Computed values

Q: What does r2SCAN+rVV10 give for SnInAgSe4(1 1 6) surface (space group I-4, No. 82) (remark: may be polar)?
A: The surface energy is 0.53 J m⁻².